{"formula": "Al11InP2Sb10", "sg": "Amm2", "xc": "HSE06", "remark": "doubtful: it includes the strain energy of another functional's geometry", "energy of mixing from In6PSb5 and Al6PSb5 in the Pmm2 structure [meV/atom]": -0.317}